Computed values

- a 2-atom Pt cluster on bare RuO2(110), lowest flat-lying form: DFT-PBEsol (remark: the slab's magnetism may be an artefact) smallest Pt-Pt separation within the cluster 2.41 Å, shortest distance to a surface O atom 1.98 Å, Σq_Bader over the cluster atoms 0.40 e, μ_spin(cluster), Hirshfeld 0.0 Bohr magnetons, adhesion energy from a single-point free-cluster reference at the supported geometry (positive if bound) 4.94 eV